Simulation summary

Formula, Symmetry, Method, Remark, Enthalpy of mixing ΔH_mix from the Fm3̄m end members Cs₂PoBr₆ and Cs₂PoCl₆ [meV/atom]
Cs₂PoBr₂Cl₄, I4/mmm, r2SCAN+rVV10, doubtful: it includes the strain energy of another functional's geometry, 3.365